DFT results

* Bi3Pt2Sb (R-3): r2SCAN+rVV10 cell volume per atom 24.7 Å^3/atom
* CsCu2NbTe4 (Ama2): r2SCAN+rVV10 formation energy from the elements -0.59 eV per atom
* +0.5% strained surface of H2N–Si–O–Si(O)–OH dimers: DFT-PBE steric and strain contribution to the energy 0.25 eV per dimer, IP 4.06 eV
* Pt2Si2Y (P4/nmm): DFT (r2SCAN) crystallographic density Dx 10.38 g/cm^3, ΔE vs. competing phases -63 meV per atom, cohesion energy 6.12 eV per atom, Fermi-level density of states 0.43 per eV per atom
* BiScO3 (bismuth scandate) (R-3): DFT (r2SCAN) formation energy from the elements -2.50 eV per atom
* BeLa2O6Ti (R-3): DFT (r2SCAN) formation energy from the elements -3.41 eV per atom
* Ga2Ni2Si(01-12) (P-3m1): RPBE DFT-RPBE adsorption energy Ead of molecularly adsorbed CO -0.97 eV
* Al2SeS2 (I41md): PBE with ACBN0's U's mean Hubbard parameter U for the p states of the most electronegative anion (ACBN0) 3.8 eV
* B6Be4O12Te (I-43m), ion: Cu, by: interstitial, directions: 1: r2SCAN (on a learned potential's structures, which DFT didn't relax again where its forces were small, with any size correction from that potential's own relaxations) Cu interstitial migration energy Em 2.02 eV
* CrB-type HfNi(111), spin polarisation off: DFT (r2SCAN) surface energy 1.97 J m⁻²
* WSe2 grown at 1100 °C (anion share 0.6) with Nb at a doping level of 10^20.65 cm⁻³: VASP (PBEsol with hybrid band edges) log10 of the free hole concentration p in cm⁻³ 20.65, acceptor ionization energy 0.139 eV, dopant chemical potential relative to saturation -0.139 eV
* BaPb(OH)4 (P2), (100) surface: r2SCAN+rVV10 (remark: perhaps lowered by a distortion) surface energy 0.25 J m⁻²